| Compound | Space group | Case | Method | Remark | Result |
|---|---|---|---|---|---|
| 4H-SiC | P6₃mc | Cl atom occupying a C lattice site neighboring a Si vacancy defect (Cl_C–Vac_Si), lowest-energy configuration for each charge state | hybrid DFT (HSE06) | the spin is unsure; not checked against measurements | shift of the defect formation energy on -1.5% hydrostatic volume change, q = +1, Fermi level pinned at the valence band maximum 158 meV; shift of the defect formation energy on +1.5% hydrostatic volume change, q = +1, Fermi level pinned at the valence band maximum -168 meV; ΔE_form (-2% biaxial strain, (001) plane, q = +1, EF at VBM) 404 meV; ΔE_form (+2% biaxial strain, (001) plane, q = +1, EF at VBM) -345 meV; formation energy at -1% strain under [100] uniaxial stress relative to the unstrained crystal, charge state +1, energetically most favourable orientation, Fermi level at the valence band maximum 130 meV; formation energy at +1% strain under [100] uniaxial stress relative to the unstrained crystal, charge state +1, energetically most favourable orientation, Fermi level at the valence band maximum -64 meV |
| zinc blende GaAs | - | Te atom occupying an As lattice site neighboring a Zn atom occupying a Ga lattice site (Te_As–Zn_Ga), lowest-energy configuration for each charge state | hybrid DFT (HSE06) | - | ΔE^f (q = 0, hydrostatic, ΔV/V0 = -1.5%) 78 meV; ΔE^f (q = 0, hydrostatic, ΔV/V0 = +1.5%) -76 meV; change in defect formation energy at -2% biaxial strain in the (001) plane, most favorable orientation, charge state 0 115 meV; change in defect formation energy at +2% biaxial strain in the (001) plane, most favorable orientation, charge state 0 -120 meV; E_form(ε = -1%) − E_form(ε = 0), uniaxial σ ∥ [110], q = 0, lowest-energy orientation 26 meV; E_form(ε = +1%) − E_form(ε = 0), uniaxial σ ∥ [110], q = 0, lowest-energy orientation -32 meV |
| alpha-quartz SiO₂ | - | Al atom occupying a Si lattice site neighboring a F atom occupying an O lattice site (Al_Si–F_O), lowest-energy configuration for each charge state | hybrid DFT (HSE06) | not checked against measurements | ΔE^f (q = 0, hydrostatic, ΔV/V0 = -1.5%) 29 meV; ΔE^f (q = 0, hydrostatic, ΔV/V0 = +1.5%) -30 meV; E_form(ε_biax = -2%) − E_form(ε_biax = 0), (001) plane, q = 0 72 meV; E_form(ε_biax = +2%) − E_form(ε_biax = 0), (001) plane, q = 0 -78 meV; E_form(ε = -1%) − E_form(ε = 0), uniaxial σ ∥ [100], q = 0, lowest-energy orientation 3 meV; E_form(ε = +1%) − E_form(ε = 0), uniaxial σ ∥ [100], q = 0, lowest-energy orientation -30 meV |
| hexagonal La₂O₃ | P3̄m1 | Sr atom occupying a La lattice site neighboring an O vacancy defect (Sr_La–Vac_O), lowest-energy configuration for each charge state | hybrid DFT (HSE06) | not checked against measurements | shift of the defect formation energy on -1.5% hydrostatic volume change, q = +1, Fermi level pinned at the valence band maximum 15 meV; shift of the defect formation energy on +1.5% hydrostatic volume change, q = +1, Fermi level pinned at the valence band maximum -25 meV; ΔE_form (-2% biaxial strain, (001) plane, q = +1, EF at VBM) 35 meV; ΔE_form (+2% biaxial strain, (001) plane, q = +1, EF at VBM) -39 meV; formation energy at -1% strain under [100] uniaxial stress relative to the unstrained crystal, charge state +1, energetically most favourable orientation, Fermi level at the valence band maximum 34 meV; formation energy at +1% strain under [100] uniaxial stress relative to the unstrained crystal, charge state +1, energetically most favourable orientation, Fermi level at the valence band maximum 8 meV |